Calculated properties

HSE06 gives Ir5P5Ta4 (I-4, tetragonal) (at 4 GPa) a volume per atom of 17.3 Å3/atom. r²SCAN+rVV10 gives LaCrCl2F4 (I4/mmm) a magnetic moment per atom of 0.38 μ_B/atom. r2SCAN gives MnRh2In4 (P4/mmm) an E_form of -0.37 eV/atom. PBEsol predicts that Nb2Pt (P4/nmm, tetragonal) has a stiffness matrix element C33 of 343.3 GPa, a stiffness matrix element C44 of 51.93 GPa, a ν_VRH of 0.365, a longitudinal sound velocity v_l (polycrystalline) of 4.897 km/s, an aggregate shear-wave velocity V_S of 2.257 km/s and a Θ_D (elastic) of 295.4 K. PBEsol predicts that HfTi2Ga4 (Immm) (at 4 GPa) has a density of electronic states g(E) within roughly 0.2 eV on either side of the Fermi level of 0.440 states/eV per atom. SevenNet-l3i5 (machine-learned potential) gives BrCsF6 (R-3m, rhombohedral) an E_form of -1.60 eV/atom. HSE06+D3 gives S (P21/c, monoclinic) (-3.6% uniaxial strain along [001], other dimensions held) a computed smallest direct gap of 3.564 eV, an energy difference ΔE with respect to the unstrained lattice of 1.314 meV atom⁻¹ and an applied uniaxial stress (σ > 0 for tension) of -0.357 GPa. MACE-MPA-0 (machine-learned potential) gives SrHg3Ga (I4mm) a volume per atom of 27.0 Å3/atom. HSE12s gives Cd3Mg3Se2Te4 (P3m1, trigonal) a computed smallest direct gap of 1.834 eV. SCAN+rVV10 gives Ge2SeTe (P4/mmm, tetragonal) (+0.5% uniaxial strain along [110]) a volume per atom of 24.1 Å3/atom. r2SCAN gives Fe4Mn2Ni5Pd (Pmm2, orthorhombic) (remark: doubtful: it relaxed to a cell whose proportions differ from the given one's by over 8%) a magnetic moment per atom of 1.95 μ_B/atom. PET-OMat-S (machine-learned potential) predicts that N2NbV (Imm2, orthorhombic) has a volume per atom of 9.9 Å3/atom. PBEsol predicts that ScCr2AlO6 (R3) (-0.8% uniaxial strain along [0001]) has a magnetic moment per atom of 0.60 μ_B/atom. PBEsol+SOC gives Cl6CuNiRb2 (P-3m1, trigonal) (+2% biaxial strain in the (0001) plane) (remark: doubtful: the average over energy may be far from the value at the Fermi level itself, and can even change the other way) a density of electronic states g(E) within roughly 0.2 eV on either side of the Fermi level of 0.549 states/eV per atom. PET-OMat-S (machine-learned potential) gives Mo6W (I4/mmm, tetragonal) a volume per atom of 15.8 Å3/atom. rVV10 predicts that PtSSe3V (P3m1, trigonal) has a frequency of the lowest Γ-point optical mode (negative values denote imaginary frequencies) of 34.10 1/cm.